DFT results

Within PBEsol (partly with r²SCAN force constants) + T-matrix and Boltzmann transport, Bi<sub>C</sub> in 4H-SiC (4H polytype, hexagonal (h) C site, charge +1, no free-carrier scattering, 1e20 defects/cm³, 300 K, relaxation-time approximation) (remark: the same calculation in r2SCAN missed its lab check on dopants that give free carriers; the defect's scattering is probably a little low; from a small supercell, whose images affect the defect strongly) is found to have a frequency up to which the spectral thermal conductivity integrates to 50% of κ<sub>lat</sub> of 5.6 THz and a phonon mean free path Λ corresponding to a normalized cumulative thermal conductivity of 50% of 100 nm.